First-principles data

We ran DFT (LDA) on KBa2BiO5 in Immm (remark: doubtful: it includes the strain energy of another functional's geometry) and found that its heat of formation is -2.22 eV atom⁻¹. We ran SCAN on hexagonal perovskite barium nickel trioxide and found that its theoretical smallest direct gap is 1.968 eV.